Calculations on the reaction MoO2Br* → MoO2* + Br* on Mo(111) with rev-vdW-DF2 (remark: this method puts whole depositions too far uphill) yield an energy of reaction with all species adsorbed separately of -0.20 eV.
Calculations on the reaction SiH2N(C(CH3)(NCH3))(CH3)* → Me-amd* + SiH2* on Si-terminated CoSi2(111) (Me-amd: N,N'-dimethylacetamidinate) with rev-vdW-DF2 (remark: not checked against measurements) yield an energy of reaction with all species adsorbed separately of 0.28 eV.
Calculations on the reaction CH3C(C)CHC(C)CH3* + O* → CH3C(C)CHC(C)CH2* + OH* on Ru(0001) with r2SCAN+rVV10//rev-vdW-DF2 (remark: not checked against measurements) yield an energy of reaction with all species adsorbed separately of 0.80 eV.
With RPBE//rev-vdW-DF2, we obtain for the reaction Co(acac)* + H* → Co* + Hacac* on Al/Co-terminated CoAl(110) (Hacac: acetylacetone (enol), acac: acetylacetonate) (remark: this method puts whole depositions too far uphill; the program warned about an electronic state; may include the slab's own magnetism) an energy of reaction with all species adsorbed separately of 1.14 eV.
Calculations on the reaction Ru(EtCp)2 → C14H17Ru* + H* (by C-H scission, on the surface's metal atoms; Ru(EtCp)2 = bis(ethylcyclopentadienyl)ruthenium) on clean TiN (100) facet (simulation cell cross-section 1.16 nm²) with r2SCAN+rVV10 (remark: not checked against measurements) yield a reaction energy before product desorption, relative to the separated reactants, with the surface annealed of -0.68 eV.
Calculations on the reaction cyclo[CH2CH2CH2CHCH2CH2CHCH]* → cod* + H* on Si-terminated IrSi(011) (axes b < a < c) (cod: 1,5-cyclooctadiene) with optB88-vdW//rev-vdW-DF2 (remark: not checked against measurements) yield an energy of reaction with all species adsorbed separately of 0.60 eV.
Calculations on the surface reaction MoI$_{4}$* + SiH$_{3}$* ⟶ MoI$_{3}$* + SiH$_{3}$I* on the Si-terminated Mo$_{3}$Si(110) slab with r2SCAN+rVV10//rev-vdW-DF2 (remark: this method puts whole depositions too far uphill) yield an energy of reaction with all species adsorbed separately of -0.63 eV.
Calculations on the reaction CH2NCH2* → CH2NCH* + H* on Ni/Si-terminated NiSi(111) with RPBE//rev-vdW-DF2 (remark: not checked against measurements) yield an energy of reaction with all species adsorbed separately of 0.25 eV.
With r2SCAN+rVV10//rev-vdW-DF2, we obtain for the reaction AlH(CH3)2I* → AlH(CH3)2* + I* on Al-terminated Al3Ta(110) (remark: this method puts whole depositions too far uphill) an energy of reaction with all species adsorbed separately of -0.52 eV.
With optB88-vdW//r2SCAN+rVV10, we obtain for the reaction O-[C4H12NSi]* + HfCl4 → O-HfCl3* + [C4H12NSi]Cl at a full inhibitor layer of bis(dimethylamino)dimethylsilane (bound by SiMe2(NMe2)2 + H* → SiC4H12N* + C2H7N; 1.8 per nm²) on amorphous Al2O3 with 7.2 OH per nm² (1.11 nm² cell) (remark: not checked against measurements; one patch of a glass that a learned potential made; the separated products may be too high; the slab has a lower form) an E(separated products) − E(separated reactants) of -0.32 eV.
With r2SCAN+rVV10//rev-vdW-DF2, we obtain for the reaction Mo(OH)Cl4* → MoOCl4* + H* on Si-terminated hexagonal MoSi2(10-11) (remark: this method puts whole depositions too far uphill; the surface itself rearranges) an energy of reaction with all species adsorbed separately of -0.42 eV.
Calculations on the reaction Rh(cyclo[CCH2CH2CHCHCH2CH2CH])(Cp)* → Rh(Cp)* + cyclo[CCH2CH2CHCHCH2CH2CH]* on Rh(211) with RPBE//rev-vdW-DF2 (remark: this method puts whole depositions too far uphill) yield an energy of reaction with all species adsorbed separately of -0.41 eV.